r2SCAN gives the NaCaBi2(3 1 1) surface (P4/mmm) an electron work function of 2.90 eV.

r2SCAN+rVV10 gives the (102) surface of InSb (P4/nmm) an electron work function of 4.60 eV. Measurements on InSb (F-43m) find a work function of 4.77 eV (300 K, photoelectric emission).